Computed values

When monoclinic CdPb3Se2STe (Cm, no. 8) is calculated with PBEsol, the hole mass (harmonic mean over directions) is 0.409 m_e, the shear modulus (Hill average) is 11.36 GPa, the Young's modulus (Hill average) is 30.16 GPa, the Poisson's ratio (Hill average) is 0.328 and the longitudinal speed of sound in a polycrystal is 2.462 km/s.
We ran optB88-vdW on monoclinic In4Se5S (Cm, no. 8) and found that its hole mass (harmonic mean over directions) is 0.630 m_e.
We ran r²SCAN on orthorhombic Cu2CdSiS2Se2 (Fmm2, no. 42) and found that its hole mass (harmonic mean over directions) is 0.458 m_e.
We ran MS-B86bl on monoclinic InAl2P2As (Cm, no. 8) and found that its hole mass (harmonic mean over directions) is 0.299 m_e.
When BeZn2S3 (Imm2) is calculated with LDA, the hole mass (harmonic mean over directions) is 0.441 m_e.
When rhombohedral Al2SeS (R3m, no. 160) is calculated with r2SCAN+D3(BJ), the hole mass (harmonic mean over directions) is 0.601 m_e.
We ran PBEsol on rhombohedral Cd3Hg2Zn2S7 (R3m, no. 160) and found that its hole mass (harmonic mean over directions) is 0.215 m_e, its shear modulus (Hill average) is 19.49 GPa, its Young's modulus (Hill average) is 53.09 GPa, its elastic constant C11 is 92.06 GPa and its elastic constant C12 is 48.15 GPa.
We ran EV93 on monoclinic SrZnTeO5 (C2/c, no. 15) and found that its hole mass (harmonic mean over directions) is 2.001 m_e.
When rhombohedral Al6BAs7 (R3m, no. 160) is calculated with PBEsol, the hole mass (harmonic mean over directions) is 0.177 m_e.
When monoclinic MgCd2AsClI2 (Pm, no. 6) is calculated with HSE06 (remark: doubtful), the hole mass (harmonic mean over directions) is 0.393 m_e.
When Be2Cd2ZnHgS6 (Cm) is calculated with r²SCAN, the hole mass (harmonic mean over directions) is 0.478 m_e, the highest zone-centre vibration of the computed cell is 604.4 cm⁻¹ and the energy of mixing from BeCdHgS3 and BeCdZnS3 in the P3m1 structure is -0.020 meV/atom.
We ran r²SCAN on monoclinic Zn3BiI3 (Pm, no. 6) and found that its hole mass (harmonic mean over directions) is 0.152 m_e.
We ran PBEsol on monoclinic In2SSe2 (Cc, no. 9) and found that its hole mass (harmonic mean over directions) is 0.394 m_e, its shear modulus (Hill average) is 13.54 GPa, its Young's modulus (Hill average) is 34.09 GPa, its Poisson's ratio (Hill average) is 0.259 and its longitudinal speed of sound in a polycrystal is 2.885 km/s.
We ran MS0 on rhombohedral MgBi2HfO6 (R3, no. 146) (remark: doubtful) and found that its hole mass (harmonic mean over directions) is 2.698 m_e.
We ran vdW-DF2 on rhombohedral K2PbHgCl6 (R3, no. 146) and found that its hole mass (harmonic mean over directions) is 1.137 m_e.
We ran PBEsol on BePb3S2Te2 (R3m) and found that its hole mass (harmonic mean over directions) is 0.606 m_e.
We ran rMGGAC on tetragonal Cs4Li4Te3S (I4mm, no. 107) and found that its hole mass (harmonic mean over directions) is 1.002 m_e.
We ran PBEsol on SrCaC4N4S4 (C2) (remark: doubtful) and found that its hole mass (harmonic mean over directions) is 1.374 m_e.
When rhombohedral RbNa2BiBr6 (R3, no. 146) is calculated with r²SCAN, the hole mass (harmonic mean over directions) is 2.943 m_e.
We ran WC on Au3NbSe2STe (Cm) and found that its hole mass (harmonic mean over directions) is 0.403 m_e.
We ran PBEsol+SOC on cubic Cu3AuI4 (P-43m, no. 215) and found that its hole mass (harmonic mean over directions) is 0.191 m_e.
When monoclinic Sr3CaN2Br2 (Pm, no. 6) is calculated with PBEsol (remark: doubtful), the hole mass (harmonic mean over directions) is 2.227 m_e.
We ran TASK on monoclinic Cu2Al2SeTe3 (C2, no. 5) and found that its hole mass (harmonic mean over directions) is 0.426 m_e.
When rhombohedral Mg4OTe3 (R3m, no. 160) is calculated with AM05, the hole mass (harmonic mean over directions) is 0.388 m_e.
When rhombohedral CsLi2Sb (R-3m, no. 166) is calculated with PBEsol+D3(BJ), the hole mass (harmonic mean over directions) is 0.291 m_e, the shear modulus (Hill average) is 15.56 GPa, the Young's modulus (Hill average) is 36.68 GPa, the elastic constant C11 is 59.70 GPa and the elastic constant C12 is 7.17 GPa.
We ran PBEsol on tetragonal GaB4P4Sb (I-4, no. 82) and found that its hole mass (harmonic mean over directions) is 0.358 m_e, its shear modulus (Hill average) is 111.5 GPa, its Young's modulus (Hill average) is 262.1 GPa, its elastic constant C11 is 264.0 GPa, its elastic constant C12 is 58.29 GPa and its elastic constant C13 is 78.67 GPa.
When tetragonal Rb3AuI2 (I4/mmm, no. 139) is calculated with HSE06 (remark: doubtful), the hole mass (harmonic mean over directions) is 1.901 m_e.
When monoclinic Zn7S4TeSe2 (Cm, no. 8) is calculated with optB88-vdW, the hole mass (harmonic mean over directions) is 0.343 m_e.
We ran r2SCAN+rVV10 on Co4S3OCl4 (P3m1) (remark: doubtful) and found that its hole mass (harmonic mean over directions) is 3.205 m_e.
When Y2Se3 (R-3c) is calculated with SOGGA, the hole mass (harmonic mean over directions) is 0.401 m_e, the shear modulus (Hill average) is 18.88 GPa, the Young's modulus (Hill average) is 51.62 GPa, the elastic constant C11 is 88.88 GPa and the elastic constant C12 is 58.84 GPa.
When orthorhombic ScGaAl2N4 (Pmm2, no. 25) is calculated with r²SCAN (remark: doubtful), the hole mass (harmonic mean over directions) is 0.893 m_e.
When AgYTe2 (R3m) is calculated with r2SCAN+SOC, the hole mass (harmonic mean over directions) is 0.353 m_e.